thallium palladium mercury chloride Tl$_2$PdHgCl$_6$ (C2/m), strained +3% in shear between [001] and [010] by DFT (LDA) → calculated minimum vertical band gap 1.406 eV
VRh$_2$Pt intermetallic (P4/mmm) by PET-OMAD-S (machine-learned potential) (remark: without LO-TO splitting) → top zone-centre optical mode 229 cm^-1
Hf2WPd (P4/mmm), +4.5% uniaxial strain along [110], other dimensions held by DFT-PBEsol → lowest optical phonon frequency at Γ (imaginary shown as negative) 80.39 cm^-1
iron aluminum silicide Fe$_2$AlSi (P4/mmm), (100) in-plane biaxial strain of -3.6% by DFT (LDA) → calculated energy gap 0.00 eV
Ba$_3$Mg$_2$ intermetallic (P-3m1) by DFT (r2SCAN) → electronic DOS in a window of about ±0.2 eV centered on the Fermi energy 1.268 states/eV per atom, directionally averaged bare plasma frequency 2.560 eV, intraband plasma energy for polarisation parallel to the basal plane 2.556 eV, ω$_p$ ∥ c 2.568 eV, directionally averaged resistivity–mean free path product 24.35 10⁻¹⁶ Ω m², resistivity–mean free path product in the basal plane 24.76 10⁻¹⁶ Ω m²
hexagonal Al$_4$SiC$_4$, [11-20] axis strained by +2.25%, remaining dimensions unchanged by DFT (LDA) → ΔE vs. the undeformed cell 6.271 meV atom⁻¹, tension-positive uniaxial stress 8.066 GPa
Pb6SSe5 (C2/m), +1% biaxial strain in the (100) plane, other dimensions held by hybrid DFT (HSE06) → calculated minimum vertical band gap 0.875 eV, ΔE vs. the undeformed cell 2.054 meV atom⁻¹, average in-plane stress (σ$_{xx}$ + σ$_{yy}$)/2 (tensile > 0) 1.114 GPa
In2SiS (I-42d) by hybrid DFT (HSE06) → calculated energy gap 1.25 eV